First-principles data

Task: estimate the r2SCAN result for GeSc2Te4 (space group I-4, tetragonal) (with the lattice vectors of GeIn2Te4).
Answer: harmonic mean of the directional hole effective masses 0.723 mₑ

Q: What does EAM (force field) give for Co5Zr (space group Cmmm, orthorhombic)?
A: The Debye temperature from elastic constants is 370.1 K.

Q: What does PET-OMat-S (machine-learned potential) give for SnSi8C (space group R3m, rhombohedral) (under uniaxial strain of -0.8% in the [11-20] direction)?
A: The strain energy is 0.493 meV per atom and the σ_uniaxial (tensile > 0) is -0.932 GPa.

Q: What does LDA give for AlAg2NaBr6 (space group Fm-3m, cubic)?
A: The theoretical band gap E_g is 0.54 eV.

Q: What does SevenNet-0 (machine-learned potential) give for CoMnTi6 (space group I4/mmm, tetragonal)?
A: The softest optical mode frequency at q = 0 (negative if unstable) is 78.53 cm^-1.

Q: What does PET-OMAD-S (machine-learned potential) give for ordered BaMg0.75Zn0.25 (space group P4/mmm, tetragonal)?
A: The average volume per atom is 37.1 Å³ per atom.

Q: What does HSE06 give for Mg4NaPAs2 (space group P4/mmm, tetragonal)?
A: The softest optical mode frequency at q = 0 (negative if unstable) is -48.07 cm^-1.

Q: What does RPA@r2SCAN give for InAlMgGeO6 (space group R3, rhombohedral)?
A: The formation energy from the elements is -2.50 eV/atom.